Computed values

[LDA] (11-20)-oriented Hg3S2Te surface (P3m1, #156), film 4.3 angstroms in thickness: surface energy = 0.2 J/m2
[LDA] BiInSe3 (R3m, #160), 2D slab, 1 monolayer (remark: doubtful): electron affinity = 4.9 eV
[PBE] (100)-oriented HfNi2Si2 surface (I4/mmm, #139), film 7.5 angstroms in thickness: work function = 4.7 eV
[LDA] HfZrSi2O8 (I-4m2): formation energy = -3.6 eV/atom
[PBE] L12 ScPt3 (Pm-3m), (111) surface, 6.9 Å film: surface energy = 1.8 J/m2
[LDA] La3Pd3As4 (I-43d): density of states within about 0.4 eV of the Fermi level = 0.803 states/eV per atom
[PBEsol] MgCdTe2 (R3m, #160), Au-on-Mg substitution (AuMg), +0.75% (0001) biaxial strain ({111} of the parent cubic lattice), 1 out of 7 replaced: lattice constant a = 4.613 Å, lattice constant c = 22.05 Å, mean distance from the doped site to its 4 nearest neighbours = 2.719 Å, change in volume per atom = -0.659 %
[PBE] Sn2Ge2CSi7 (Cm, #8): volume = 21 Å³/atom